DFT results

Calculations on Ta5VRe4 [P4/mmm] with PBEsol yield a rigidity modulus of 136 GPa and an E of 352 GPa.
With r²SCAN, we obtain for V3GaB8 [P6/mmm] a volume of 8.4 Å³/atom.
With r²SCAN, we obtain for TiRu2O6 [P21/c] a stabilisation of the most favourable collinear or non-collinear magnetic structure with respect to FM of 102 meV per magnetic atom.
Calculations on ordered Tc2Ge0.5Si0.5 [P4/mmm] with linear response in r2SCAN yield an e-ph coupling parameter λ from the r²SCAN meta-GGA of 0.47.
Calculations on Heusler LiNi2Sn (spin-orbit: if heavy) with the bands' velocities (r2SCAN, with PBEsol's spin-orbit correction) yield a r²SCAN intraband plasma frequency with spin-orbit coupling correction, if any of 6.42 eV.
Calculations on Li9Al10O19 [R3] (element: O) with r²SCAN yield an average O 1s screening shift of 2.59 eV.
Calculations on Fe3RhO6 [R3] (double counting: following, bands: pbesol, kelvin: 600, wavelength: 633) with PBEsol+DMFT at 600 K with no U on the anions yield a PM-state gap in the DMFT optical-response calculation of 1.6 eV, a R(633 nm) from DMFT of 26 %, a DMFT-calculated linear absorption coefficient for 633 nm light of 17.7 per μm, a photon energy at α = 5 × 10⁴ cm⁻¹ for an insulator in DMFT of 1.6 eV and a solar absorptance αs of a 200 nm thick film (DMFT) of 52 %.
With r²SCAN, we obtain for Sc4AsSe3 [I4/mmm] a B0 of 88 GPa.